DFT results

trigonal C6Ta4VW (P3m1) / DFT (PBE) / density of states within about 0.4 eV of the Fermi level 0.383 states/eV per atom
Ga3PAs2 (Imm2) / DFT (PBEsol) / volume 21.8 Å³/atom
tetragonal IrNiSi4 (P4/mmm) / MACE-MPA-0 (machine-learned potential) / elastic constant C44 44.81 GPa / Poisson's ratio (Hill average) 0.391 / longitudinal speed of sound in a polycrystal 5.686 km/s / transverse speed of sound in a polycrystal 2.410 km/s / elastic Debye temperature 332.4 K
tetragonal niobium monoarsenide (I41md), at the lattice parameters of NbP / DFT (PBEsol) / lowest optical phonon at the zone centre (negative if imaginary) 162.2 cm⁻¹
trigonal C2Ge2HfSi3 (P3m1) / DFT-LDA / density of states within about 0.2 eV of the Fermi level 0.295 states/eV per atom
trigonal COZr6 (P312) / DFT (PBE) / density of states within about 0.2 eV of the Fermi level 0.708 states/eV per atom
trigonal Al2C4Nb3Ti3 (P3m1) / DFT (PBEsol) / volume 12.7 Å³/atom
CaCdB4H16 (Cmm2) / DFT (PBEsol) / volume 10.0 Å³/atom